DFT results

Task: estimate the HSE result for Ti<sub>2</sub>Pt (space group I4/mmm).
Answer: bulk modulus 181 GPa

Task: estimate the rev-vdW-DF2 result for LiAg<sub>3</sub> (space group Pm-3m) (on the lattice of PtAg3) (remark: doubtful).
Answer: average DOS within approximately ±0.2 eV of the Fermi level 0.337 states/eV per atom and average electron speed at the Fermi level 9.639 10⁵ m/s

Task: estimate the GW (G0W0@HSE06) result for Na<sub>5</sub>CuO<sub>2</sub>Te (space group P4/mmm).
Answer: calculated band gap 3.36 eV

Q: What does MACE-MPA-0 (machine-learned potential) give for HfNbSi<sub>2</sub>C<sub>4</sub> (space group P3m1)?
A: The bulk modulus is 154 GPa.

Q: What does HISS give for PdAu5 (space group Cmmm)?
A: The calculated band gap is 0.00 eV.

Task: estimate the r²SCAN result for PtPdGe<sub>4</sub> (space group P4/mmm).
Answer: atomic volume 18.2 A^3/atom

Q: What does r²SCAN give for RbCl<sub>2</sub>F (space group P4/mmm)?
A: The atomic volume is 27.0 A^3/atom.

Task: estimate the HSE result for Y2AuCu (space group P4/mmm).
Answer: Debye temperature Θ<sub>D</sub> from the average sound velocity 248.5 K

Task: estimate the OFR2 result for PdAl<sub>4</sub>Si (space group R-3m).
Answer: average DOS within approximately ±0.2 eV of the Fermi level 0.313 states/eV per atom

Task: estimate the GGA-PBEsol result for MgZn<sub>5</sub>S<sub>4</sub>Te<sub>2</sub> (space group Cm).
Answer: ΔE<sub>f</sub> -0.73 eV per atom

Q: What does HSE give for ScCu<sub>5</sub> (space group P6/mmm)?
A: The lowest optical phonon frequency at Γ (imaginary shown as negative) is 41.08 cm-1.

Task: estimate the r²SCAN result for Cs2Al2As2S (space group C2/m) (on the lattice of Cs2Al2P2S).
Answer: mean NN distance 2.644 angstrom and mean distance between the arsenic site and the 3 closest atoms 2.480 angstrom

Q: What does HSE give for In<sub>3</sub>AlSb<sub>2</sub>As<sub>2</sub> (space group C2) (at 2 GPa)?
A: The calculated E<sub>g</sub> (direct) is 0.992 eV.

Q: What does PET-OMat-S (machine-learned potential) give for Zr<sub>4</sub>SiSn (space group I422) (remark: without LO-TO splitting)?
A: The highest optical phonon frequency at Γ is 311 cm-1.

Q: What does HSE give for Rb<sub>2</sub>SnH<sub>6</sub> (space group P-3m1) (on the lattice of K2SnH6) (remark: without LO-TO splitting)?
A: The highest optical phonon frequency at Γ is 1653 cm-1.

Q: What does SevenNet-l3i5 (machine-learned potential) give for anti-NiAs-type niobium(III) nitride (+0.8% uniaxial strain along [0001])?
A: The energy difference ΔE with respect to the unstrained lattice is 0.881 meV per atom and the uniaxial stress (+ tensile, − compressive) is 3.327 GPa.